Computed values

Q: What does r²SCAN give for Sc2ZrCo9 in R-3m?
A: The electrons per atom (filled shells, Sc 3d) is 2.0, the band centre from the Fermi level (filled shells, Sc 3d) is -2.31 eV, the electrons per atom (filled shells, Zr 4d) is 3.1, the band centre from the Fermi level (filled shells, Zr 4d) is -2.64 eV, the electrons per atom (filled shells, Co 3d) is 7.8 and the band centre from the Fermi level (filled shells, Co 3d) is -2.75 eV.